DFT results

Fe<sub>2</sub>SSe (P4mm)
functional: HSE06+D3(BJ)
D(E) averaged from about 0.4 eV below to about 0.4 eV above E<sub>F</sub>: 0.284 states/eV per atom

ScTiN (Pnma), neutral Sc-on-Ti antisite, 24-atom cell
functional: DFT-HSE06
D(E) averaged from about 0.4 eV below to about 0.4 eV above E<sub>F</sub>: 0.494 states/eV per atom

AlTaY (P4/nmm), V<sub>Al</sub><sup>0</sup> center, calculated in a cell of 24 atoms
functional: rev-vdW-DF2
D(E) averaged from about 0.4 eV below to about 0.4 eV above E<sub>F</sub>: 0.995 states/eV per atom

Zn<sub>5</sub>Zr<sub>4</sub>Hf (P4/mmm), Ti<sub>Hf</sub> center, substitution level 1/4
functional: DFT-PBEsol
D(E) averaged from about 0.4 eV below to about 0.4 eV above E<sub>F</sub>: 0.515 states/eV per atom

InNb<sub>3</sub> (Pm-3n), Zr<sub>Nb</sub> center, substitution level 1/24
functional: r2SCAN+SOC
D(E) averaged from about 0.4 eV below to about 0.4 eV above E<sub>F</sub>: 1.161 states/eV per atom

GaMnGe (P4/nmm), Cd<sub>Mn</sub> center, substitution level 1/8
functional: DFT-r2SCAN
D(E) averaged from about 0.4 eV below to about 0.4 eV above E<sub>F</sub>: 0.401 states/eV per atom
spin polarization near the Fermi level: -25.54 %
total magnetization of the cell: 22.97 μB
largest on-site spin moment: 3.549 μB

Ga<sub>3</sub>Cu<sub>4</sub>PtY<sub>2</sub> (P-4m2), Pt<sub>Ga</sub><sup>0</sup> center (5-fold site), calculated in a cell of 30 atoms
functional: HISS
D(E) averaged from about 0.4 eV below to about 0.4 eV above E<sub>F</sub>: 0.390 states/eV per atom

Sn<sub>2</sub>Nb<sub>2</sub>ZrHf (I4mm)
functional: AM05
D(E) averaged from about 0.4 eV below to about 0.4 eV above E<sub>F</sub>: 0.592 states/eV per atom

Ba2Cu4AsSb3 (C222), Pb substituting for Sb (4-fold site), 1 in 9
functional: OFR2
D(E) averaged from about 0.4 eV below to about 0.4 eV above E<sub>F</sub>: 0.349 states/eV per atom

Ge<sub>3</sub>SiC (Cm), N<sub>C</sub> center (next to 3 Ge and 1 Si), substitution level 1/6
functional: GFN1-xTB (tight binding)
D(E) averaged from about 0.4 eV below to about 0.4 eV above E<sub>F</sub>: 0.129 states/eV per atom

Sc<sub>6</sub>SbAs<sub>3</sub>S<sub>2</sub> (P-1), N<sub>i</sub><sup>0</sup> center, calculated in a cell of 36 atoms
functional: r2SCAN+SOC
D(E) averaged from about 0.4 eV below to about 0.4 eV above E<sub>F</sub>: 0.303 states/eV per atom

ZrCo<sub>2</sub>Si<sub>2</sub> (I4/mmm), Be<sub>Co</sub> center, substitution level 1/10
functional: DFT (LDA)
D(E) averaged from about 0.4 eV below to about 0.4 eV above E<sub>F</sub>: 0.587 states/eV per atom

TaS2 (R-3m), Sn substituting for Ta, 1 in 8
functional: DFT-r2SCAN
D(E) averaged from about 0.4 eV below to about 0.4 eV above E<sub>F</sub>: 0.456 states/eV per atom

Ge<sub>4</sub>Si<sub>11</sub>C (Pm), Ga<sub>Si</sub> center (site 9 of 11), substitution level 1/22
functional: TM
D(E) averaged from about 0.4 eV below to about 0.4 eV above E<sub>F</sub>: 0.139 states/eV per atom

Sn<sub>2</sub>PtLa (P2<sub>1</sub>/m)
functional: DFT-HSE06
D(E) averaged from about 0.4 eV below to about 0.4 eV above E<sub>F</sub>: 0.299 states/eV per atom

InZnCa (P31m)
functional: BEEF-vdW
D(E) averaged from about 0.4 eV below to about 0.4 eV above E<sub>F</sub>: 0.581 states/eV per atom

Sr<sub>4</sub>Ba<sub>5</sub> (I4/mmm)
functional: DFT-r2SCAN
D(E) averaged from about 0.4 eV below to about 0.4 eV above E<sub>F</sub>: 1.418 states/eV per atom

RuV<sub>5</sub>Si<sub>2</sub> (P-4m2)
functional: DFT (LDA)
D(E) averaged from about 0.4 eV below to about 0.4 eV above E<sub>F</sub>: 0.619 states/eV per atom

Rh<sub>3</sub>Ta<sub>4</sub> (P6/mmm), N<sub>i</sub><sup>0</sup> center, calculated in a cell of 28 atoms
functional: r2SCAN+D3(BJ)-ATM
remark: doubtful: the average over energy may be far from the value at the Fermi level itself, and can even change the other way
D(E) averaged from about 0.4 eV below to about 0.4 eV above E<sub>F</sub>: 0.619 states/eV per atom

AlPt<sub>9</sub>Ta<sub>2</sub> (P4/mmm), V<sub>Pt</sub><sup>0</sup> center (site 2 of 4), calculated in a cell of 24 atoms
functional: BLYP
D(E) averaged from about 0.4 eV below to about 0.4 eV above E<sub>F</sub>: 0.549 states/eV per atom

SnNiRhLaAs (P4/nmm), As<sub>Rh</sub><sup>0</sup> center, calculated in a cell of 30 atoms
functional: DFT-PBEsol
D(E) averaged from about 0.4 eV below to about 0.4 eV above E<sub>F</sub>: 0.539 states/eV per atom

PdFeLa<sub>2</sub>O<sub>6</sub> (R-3), Fe<sub>La</sub><sup>0</sup> center, calculated in a cell of 30 atoms
functional: DFT-PBEsol
remark: not the ground state
D(E) averaged from about 0.4 eV below to about 0.4 eV above E<sub>F</sub>: 0.438 states/eV per atom
spin polarization near the Fermi level: -56.21 %
total magnetization of the cell: 13.08 μB
largest on-site spin moment: 3.683 μB

Co3Pd2Ni3 (P3m1), Fe substituting for Ni (site 2 of 3), 8.33% Fe
functional: DFT-PBEsol
D(E) averaged from about 0.4 eV below to about 0.4 eV above E<sub>F</sub>: 1.131 states/eV per atom
spin polarization near the Fermi level: -66.11 %
total magnetization of the cell: 33.28 μB
largest on-site spin moment: 2.797 μB

Co3Pd (I4/mmm), Cu substituting for Co (site 2 of 2), 16.7% Cu
functional: DFT-r2SCAN
D(E) averaged from about 0.4 eV below to about 0.4 eV above E<sub>F</sub>: 0.737 states/eV per atom
spin polarization near the Fermi level: -67.82 %
total magnetization of the cell: 10.34 μB
largest on-site spin moment: 2.128 μB

Sn<sub>3</sub>Ge<sub>8</sub>Si (Pmm2), V<sub>Sn</sub><sup>0</sup> center (next to 2 Si and 2 Sn), calculated in a cell of 24 atoms
functional: DFT-PBEsol
D(E) averaged from about 0.4 eV below to about 0.4 eV above E<sub>F</sub>: 0.253 states/eV per atom

Cu4Zn4Al (I4/mmm), Au substituting for Zn, 1 in 12
functional: DFT (LDA)
D(E) averaged from about 0.4 eV below to about 0.4 eV above E<sub>F</sub>: 0.244 states/eV per atom

NiIr<sub>9</sub>Cr<sub>2</sub> (P4/mmm), Ni<sub>Cr</sub><sup>0</sup> center, calculated in a cell of 48 atoms
functional: r2SCAN+rVV10
remark: doubtful
D(E) averaged from about 0.4 eV below to about 0.4 eV above E<sub>F</sub>: 0.832 states/eV per atom
spin polarization near the Fermi level: 17.04 %
total magnetization of the cell: 0.902 μB
largest on-site spin moment: 2.335 μB

CoPd2Ni (P-6m2), Fe substituting for Ni, 1 in 9
functional: DFT-PBEsol
D(E) averaged from about 0.4 eV below to about 0.4 eV above E<sub>F</sub>: 1.212 states/eV per atom
spin polarization near the Fermi level: -68.65 %
total magnetization of the cell: 32.61 μB
largest on-site spin moment: 3.132 μB

CoFeBa<sub>6</sub>C<sub>8</sub> (P-1)
functional: DFT-r2SCAN
D(E) averaged from about 0.4 eV below to about 0.4 eV above E<sub>F</sub>: 0.386 states/eV per atom
spin polarization near the Fermi level: -16.25 %
largest on-site spin moment: 1.825 μB

Ge<sub>3</sub>Bi<sub>2</sub>S<sub>6</sub> (Cm), Cl<sub>S</sub> center (site 3 of 6), substitution level 1/18
functional: DFT (LDA)
D(E) averaged from about 0.4 eV below to about 0.4 eV above E<sub>F</sub>: 0.218 states/eV per atom

beta-Nb<sub>2</sub>C (P-31m), Cr<sub>Nb</sub> center, substitution level 1/18
functional: DFT-HSE06
D(E) averaged from about 0.4 eV below to about 0.4 eV above E<sub>F</sub>: 0.327 states/eV per atom

Sn<sub>2</sub>AuPd<sub>3</sub>Sb<sub>6</sub> (R-3), Cu<sub>Pd</sub> center, substitution level 1/6
functional: DFT-HSE06
D(E) averaged from about 0.4 eV below to about 0.4 eV above E<sub>F</sub>: 0.377 states/eV per atom